nickel titanium oxide (space group No. 161)
functional: r2SCAN meta-GGA
shear modulus μ: 81 GPa
elastic modulus: 214 GPa

BaLaO₆ScZr (space group No. 7)
functional: r2SCAN meta-GGA
shear modulus μ: 80 GPa
elastic modulus: 205 GPa

CrO₈Ti₂V₂ (space group No. 1)
functional: r2SCAN+U
shear modulus μ: 88 GPa
elastic modulus: 228 GPa

InMo₃Te₃ (space group No. 176)
functional: r2SCAN+rVV10
shear modulus μ: 25 GPa
elastic modulus: 63 GPa

LiPtTe (space group No. 216)
functional: r2SCAN+rVV10
shear modulus μ: 25 GPa
elastic modulus: 69 GPa

BiCsMg (space group No. 198)
functional: r2SCAN meta-GGA
shear modulus μ: 7 GPa
elastic modulus: 19 GPa

As₂GeTe₄ (space group No. 166)
functional: r2SCAN+rVV10
shear modulus μ: 28 GPa
elastic modulus: 69 GPa

O₆PtSbY (space group No. 149)
functional: DFT (PBEsol)
shear modulus μ: 69 GPa
elastic modulus: 180 GPa